First-principles data

Compound & Symmetry & Theory & Result \\
\hline
hexagonal La$_2$Tc$_2$Cl & P6$_3$/mmc, hexagonal & r2SCAN+rVV10 & N(E$_F$) 0.43 per eV per atom \\
Ag2HgO2 & P43212 & r2SCAN & number of electrons in occupied 4d states per Ag atom 9.7; occupied Ag 4d band centre relative to the VBM -3.27 eV; number of electrons in occupied 5d states per Hg atom 9.7; occupied Hg 5d band centre relative to the VBM -6.19 eV; number of electrons in occupied 2p states per O atom 5.1; occupied O 2p band centre relative to the VBM -3.35 eV \\
orthorhombic MgAgZn & Imma, orthorhombic & r2SCAN & Ag 4d projected DOS at the Fermi level (states/eV per Ag atom) 0.028; Zn 3d projected DOS at the Fermi level (states/eV per Zn atom) 0.004 \\
rhombohedral Mg$_2$RuGa$_3$ & R-3m, rhombohedral & r2SCAN & bulk elastic modulus 105 GPa \\